Computed values

HSE06 on r²SCAN geometries predicts that a Ga atom (bonded to 5 O; to 4 O without the defect; 3.54 Å from the defect) at interstitial H (charge -1; as H on metal; nearest metals Ga at 1.6 Å, Zn at 2.3 Å, Zn at 2.4 Å, Ga at 2.7 Å and Zn at 3.1 Å) in amorphous In-Ga-Zn oxide (In:Ga:Zn = 1:3:2) (remark: such values missed their lab check; a learned potential made the glass; usually not the lowest form at this charge) has a quadrupole coupling C_Q of ⁷¹Ga of -13.0 MHz. LAK on r²SCAN geometries predicts that an O atom (bonded to 2 Ga and 1 Zn; 3.38 Å from the defect) at an O vacancy (charge +2; the missing O was bonded to 2 Ga and 1 Zn; nearest metals Ga at 1.6 Å, Ga at 2.4 Å, Zn at 2.8 Å, Ga at 3.4 Å and Ga at 3.6 Å) in amorphous Ga-Zn mixed oxide with a molar Ga-to-Zn ratio of 5:1 (remark: such values missed their lab check; a learned potential made the glass) has a quadrupole coupling C_Q of ¹⁷O of 4.24 MHz. harmonic transition-state theory on optB88-vdW//rev-vdW-DF2 gives Ru(CH3)F4* + H* → RuF4* + CH4* on RuAl(110) (Al/Ru termination) (remark: the same calculation in rev-vdW-DF2 missed its lab check on barriers; the barrier may be far too high, as the top wasn't joined to the reactant; no saddle, as the path falls straight to the products) a log10 of the forward rate constant in s⁻¹ (200 °C, per site at unit coverages) of 0.3, a log10 of the forward rate constant in s⁻¹ (300 °C, per site at unit coverages) of 2.6, a log10 of the forward rate constant in s⁻¹ (400 °C, per site at unit coverages) of 4.2 and a log10 of the backward rate constant in s⁻¹ (300 °C, per site at unit coverages) of -1.4. harmonic transition-state theory on rev-vdW-DF2 predicts that the Cu(hfac)(cod)* → Cu(cyclo[CH2CH2CHCHCH2CHCHCH])(hfac)* + H* step on the aluminum-terminated θ-CuAl2(001) surface precovered with 3.8 C2H5 per nm² (1.83 nm² cell, cod: 1,5-cyclooctadiene, hfac: hexafluoroacetylacetonate) (remark: this method missed its lab check on clean surfaces' barriers; the surface itself rearranges; the layer rearranges into a higher form than its reference, and a lower one may exist; may be too fast, as any rise to the separated fragments isn't counted) has a log10 of the reaction probability per collision from the gas (300 °C, if the layer doesn't block it) of 0.0. optB88-vdW//rev-vdW-DF2 gives the reaction Ir(cod)(Cp)* → Ir(cyclo[CCHCHCHCH])(cod)* + H* on Ir(211) precovered with 7.7 O per nm² (1.82 nm² cell, cod: 1,5-cyclooctadiene) (remark: the same calculation in rev-vdW-DF2 missed its lab check on clean surfaces' barriers; the barrier may be too low, as DFT didn't follow the whole path) an activation barrier from the adsorbed reactant of 0.65 eV. r²SCAN+rVV10 gives polar orthorhombic (Pca21) HfO2 with Sc on 6.25% of the cation sites and compensating vacancies on 1.56% of the O sites ((111) film at +1% biaxial strain, one quasi-random Hf30Sc2O63 cell, lowest unconstrained path found for polarization reversal in 32 formula units) a volume per cation site (at the transition state) of 33.31 Å³ and a calculated band gap (at the transition state) of 4.19 eV. harmonic transition-state theory on r²SCAN+rVV10//rev-vdW-DF2 gives the elementary step RhCl(PF3)2* → Rh(PF3)2* + Cl* on Zn-covered Rh(111) with 15.9 preadsorbed Zn atoms per nm² (surface cell area 1.57 nm²) (remark: the same calculation in rev-vdW-DF2 missed its lab check on clean surfaces' barriers; the slab's lower magnetic state isn't used; may be too fast, as any rise to the separated fragments isn't counted) a log10 of the reaction probability per collision from the gas (300 °C) of 0.0. r²SCAN+rVV10 predicts that AsH3 adsorbed on hydroxylated monoclinic HfO2(001), with 7.6 bridging OH per nm² (coverage 0.95 per nm², intact) has a shortest bond from adsorbate As to surface Hf of 3.06 Å and a largest change in As-H bond length on adsorption of -0.010 Å. transition-state theory on HSE06-D3(BJ)//r²SCAN+rVV10 with a ωB97M-V cluster correction gives the reaction O-H* + SnMe(NMe2)3 → O-Sn(NMe2)3* + CH4 (first ligand exchange) on α-cristobalite SiO2(101) with a single-silanol density of 4.9 nm⁻² (1.63 nm² supercell) (remark: r2SCAN+rVV10 missed its lab check on barriers; a barrierless path may exist) a log10 of the rate constant of crossing the barrier in s⁻¹ (from the adsorbed state, 100 °C) of -7.6, a log10 of the rate constant of crossing the barrier in s⁻¹ (from the adsorbed state, 200 °C) of -3.3, a log10 of the rate constant of crossing the barrier in s⁻¹ (from the adsorbed state, 300 °C) of -0.5 and a log10 of the rate constant of crossing the barrier in s⁻¹ (from the adsorbed state, 400 °C) of 1.5. HSE06 on r²SCAN geometries predicts that a Ga atom (bonded to 4 O; 2.79 Å from the defect) at interstitial H (charge +1; as a hydroxyl; nearest metals Ga at 2.4 Å, Zn at 2.7 Å, In at 2.7 Å, Ga at 2.8 Å and In at 3.2 Å) in amorphous multicomponent oxide with In, Ga and Zn cations in a mole ratio of 3:2:1 (remark: such values missed their lab check; a learned potential made the glass) has a quadrupole coupling C_Q of ⁷¹Ga of 9.3 MHz. binary-encounter-Bethe (BEB) theory on G0W0 levels//ωB97X-D3(BJ) gives gaseous NbI (name: niobium monoiodide) (remark: not checked against measurements) a total electron-impact ionization cross section at 8 eV of 0.287 Å², a total electron-impact ionization cross section at 10 eV of 1.53 Å², a total electron-impact ionization cross section at 12 eV of 3.60 Å², a total electron-impact ionization cross section at 15 eV of 6.27 Å², a total electron-impact ionization cross section at 20 eV of 9.23 Å² and a total electron-impact ionization cross section at 30 eV of 12.2 Å². r²SCAN+rVV10//rev-vdW-DF2 gives the reaction Ni(CH2CHCH2)(Cp)* → Ni(CH2CHCH2)* + (Cp)* on Si-terminated NiSi2(111) precovered with 5.2 I per nm² (surface cell area 1.15 nm²) (remark: the same calculation in rev-vdW-DF2 missed its lab check on clean surfaces' barriers; DFT didn't follow the whole path; it binds differently on the clean surface; the clean surface's value is doubtful) an energy of the transition state less that on the clean surface, both relative to the gas of 1.14 eV. r²SCAN+rVV10 gives GaN(0001), with three F for every four top Ga atoms, after adsorbing 3.8 HF per nm² (1.05 nm² cell) (remark: a rebuilt layer, which a real surface needn't reach; the polar slab has an unscreened field) a mean Bader charge (added H bonded to 1 N) of 0.48 e and a mean H-N bond length (added H bonded to 1 N) of 1.022 Å. HSE06 gives a Cr_Ti center in rutile TiO2 [P4_2/mnm] (total spin moment of 2 μB in the 0 charge state and 3 μB in the -1 charge state) (remark: depends on the cell's size; the host also self-traps holes; such barriers missed their lab check, and real ones can be far lower) a classical capture barrier from the configuration-coordinate curves (hole capture at charge -1) of 0.00 eV and a Marcus capture barrier (hole capture at charge -1) of 0.00 eV. RPBE at r²SCAN's lattice predicts that the (O_i + B_Si) complex in 4H-SiC [P6_3mc] (4H polytype, charge -1, Cs symmetry, local vibrational mode: the 2nd highest of 5, mostly of atoms other than the defect's B and O) (remark: may lie within the host's longitudinal optical band) has a harmonic wavenumber of 981 cm-1. PBEsol on r²SCAN geometries predicts that the model's 10 Ru atoms bonded to nine Ru and one O in the electrode in a stack of amorphous Al2O3 sandwiched between two Ru(0001) electrodes (remark: atoms' shifts narrowly missed their lab check; one small model of the interface; the stack has a lower, rebuilt form) has a mean initial-state Ru 3d binding-energy shift (relative to the mean line inside the electrode) of -0.09 eV, a lowest initial-state Ru 3d binding-energy shift (relative to the mean line inside the electrode) of -0.22 eV and a highest initial-state Ru 3d binding-energy shift (relative to the mean line inside the electrode) of 0.14 eV. LAK with a full core hole on r²SCAN geometries predicts that an O atom (neighbours Ga at 1.83 Å (which has 4 O), Zn at 1.97 Å (5 O), In at 2.15 Å (5 O)) in a-InGaZnO4 model prepared by cooling at 3 K/ps (pristine, quenched model 6, 1 eV broadening, energies calibrated against the measured ZnO peak) (remark: not checked against measurements; a learned potential made the glass) has a peak cross-section of the O K-edge absorption (1st of 2 peaks) of 1.11 Mb and a peak cross-section of the O K-edge absorption (2nd of 2 peaks) of 0.40 Mb. DD-PBE0 on r²SCAN geometries gives amorphous Hf2Si2O5N2 with one added Rh atom (most stable site in each amorphous cell, cell-averaged) (remark: not checked against measurements; a learned potential made the glass; charge or spin leaves the guest in some cells) a transition level above valence band (+3/+2) of 1.79 eV. CCSD(T)//ωB97X-D3(BJ) gives the gas-phase dissociative electron attachment e⁻ + PdCpH → PdCp + H⁻ (remark: not checked against measurements; a structure keeps a stray imaginary mode) a thermochemical threshold energy at 0 K of 1.86 eV. r²SCAN molecular dynamics predicts that the recoil ejection of SiH from the surface of Si0.5Ge0.5(100)-(2×1), with one H on each dimer atom, then modified (added O: 0.8 per nm²) (kick along the outward normal to the group SiH as a whole, which has 1 Si-Si, 1 Si-Ge and 1 Si-O bonds to the surface and whose Si lies 1.38 Å below the highest atom, 1.22 nm² cell at 0 K, one trajectory after a recoil of 11.85 eV) has a largest displacement in the slab (as the SiH comes clear) of 0.98 Å. RPBE ΔSCF on r²SCAN+rVV10 geometries gives a surface W atom (bonded to O and 10 W, and to C of the adsorbate; 1.1 Å below the adsorbate-free surface's top heavy atom) beside reacted HCOOH (split into CH2O (on W) and O (on W)) on W(110) with half a monolayer of O adsorbed at three-fold hollows in a (2×1) pattern (surface coverage 0.88 nm⁻²) (remark: its lab check passed, but had no case like this; other products may be lower) a core-level W 4f7/2 binding energy (from the Fermi level, calibrated to one measured line) of 31.31 eV and a core-level W 4f7/2 binding-energy shift (relative to the substrate's own line) of -0.08 eV. optB86b-vdW on r²SCAN geometries gives Au impurity in orthorhombic RhSi [Pnma] (element-rich limits at μi = μi(pure element) or where a vacancy formation energy reaches zero, other compounds neglected) (remark: the same calculation in r2SCAN missed its lab check) an equilibrium activation energy of diffusion by Si vacancies, from its most stable site (Rh-rich) of 1.79 eV and an equilibrium activation energy of diffusion by Si vacancies, from its most stable site (Si-rich) of 6.44 eV. r2SCAN gives Al on Ge's site next to Si on Ge's site in rutile GeO2 [P42/mnm] (charge -1) a Bader charge of O (mean over 2 atoms 1.2 Å from the defect's centre) of -1.51 e, a Bader charge of O (mean over 2 atoms 2.3 Å from the defect's centre) of -1.39 e, a Bader charge of O (mean over 2 atoms 2.4 Å from the defect's centre) of -1.36 e, a Bader charge of O (mean over 2 atoms 3.0 Å from the defect's centre) of -1.40 e, a Bader charge of O (mean over 2 atoms 3.1 Å from the defect's centre) of -1.38 e and a Bader charge of O (mean over 2 atoms 3.6 Å from the defect's centre) of -1.29 e. r²SCAN on HSE06 geometries gives the (Si_Al + Ga_Al) complex in α-Al2O3 [R-3c] (charge 0, spin 1/2, about C3 symmetry, nucleus: Al with 6 O at 1.84 to 2.01 Å, 3.31 Å from the atom with the most spin, mean of 3 alike) (remark: this charge is never the stable one) a quadrupole coupling eQVzz/h of ²⁷Al of -4.99 MHz and a net spin on the atom (in its Voronoi cell) of 0.001 electrons. RPBE//rev-vdW-DF2 gives the reaction TiCp2* → Ti(cyclo[CCHCHCHCH])(Cp)* + H* on Si/Ti-terminated Ti5Si3(0001) (remark: this method puts whole depositions too far uphill; the program warned about an electronic state; an adsorbate's ring lies on the surface, and has nearly left its metal) a reaction energy (each species adsorbed separately) of -1.44 eV. PBEsol ΔSCF on r²SCAN+rVV10 geometries predicts that a Br atom (in Br4Ti; bonded to Ti, and to 3 Mo of the surface; one of 2 alike) of reacted TiBr4 (split into Br2Ti (on Mo) and 2 × Br (on Mo)) on bare Mo(110) (coverage 0.89 per nm²) (remark: not checked against measurements; other products may be lower) has a core-level Br 3d5/2 binding-energy shift (relative to Br bonded to Ti in gaseous TiBr4, after adding the adsorbate-free surface's work function) of -1.40 eV. LDA predicts that rock salt Al0.75Sc0.25N with compensating vacancies on 2.08% of the cation sites and compensating vacancies on 2.08% of the N sites (stress-free, one quasi-random Al35Sc12N47 cell) (remark: the same calculation in r2SCAN+rVV10 missed its lab check) has an energy relative to the wurtzite phase of 20.4 meV per formula unit. r²SCAN molecular dynamics predicts that one impact of a neutral 25 eV Ar atom on clean (100) surface of TiN (normal incidence, aimed 0.1 Å from the center of the widest gap in the top layer, impact parameters 1.40 and 1.58 Å to two top-layer N atoms, slab temperature 0 K, depth measured from the topmost host atom (negative above it)) (remark: one trajectory, not a mean) has a distance from the projectile to its nearest atom (at 1.2 fs) of 4.07 Å, a distance from the projectile to its nearest atom (at 7.1 fs) of 3.47 Å, a distance from the projectile to its nearest atom (at 13 fs) of 2.89 Å, a distance from the projectile to its nearest atom (at 19 fs) of 2.36 Å, a distance from the projectile to its nearest atom (at 25.5 fs) of 1.98 Å and a distance from the projectile to its nearest atom (at 32.4 fs) of 1.81 Å. r²SCAN-D4/SMD//B3LYP-D4 gives Si-H bond cleavage in Si(SiH3)3-H (Si cluster model) by aqueous F⁻ (4 additional explicit water molecules, 1 M etchant, associative mechanism) (remark: this method missed its lab check) a Gibbs energy of the reactant complex relative to the separated reactants (25 °C) of 27.5 kJ/mol, a Gibbs energy of the first transition state relative to the separated reactants (Si-F forms, 25 °C) of 62.5 kJ/mol, a Gibbs energy of the intermediate relative to the separated reactants (adduct, 25 °C) of 56.5 kJ/mol, a Gibbs energy of the second transition state relative to the separated reactants (Si-H breaks and H transfer, 25 °C) of 114.0 kJ/mol and a Gibbs energy of the product complex relative to the separated reactants (25 °C) of 7.1 kJ/mol. r²SCAN ΔSCF on r²SCAN+rVV10 geometries predicts that a surface Ga atom (bonded to 5 O; 1.7 Å below the adsorbate-free surface's top heavy atom) beside reacted GaEt3 (split into C4H10Ga (on O) and C2H5 (on Ga)) on adsorbate-free β-Ga2O3(010) (surface coverage 0.73 nm⁻²) (remark: its lab check passed, but had no case like this; the surface is metastable, as it has a lower form; its calibration, in a metal, may not carry over; other products may be lower) has a core-level Ga 2p3/2 binding energy (from the vacuum level of the adsorbate-free surface, calibrated to one measured line) of 1123.49 eV. r²SCAN-D4//ωB97X-D3(BJ) gives the gas-phase ion-pair formation e⁻ + GaMe3(thf) → GaMe3⁻ + THF⁺ + e⁻ (thf: tetrahydrofuran) (remark: not checked against measurements) a thermochemical threshold energy at 0 K of 9.59 eV. r2SCAN gives rutile GeO2 (P42/mnm) with F at 1.04% of the O positions and a dopant density of 7.5 × 10²⁰ /cm³ (periodically doped with neutral impurities, r2SCAN cell parameters from before doping, excluding SOC) (remark: not checked against measurements) a Fermi level above the conduction band edge (undoped host with as many electrons in rigid bands) of 0.896 eV and a density of states at the Fermi level (undoped host with as many electrons in rigid bands) of 1.5e+21 per eV per cm³.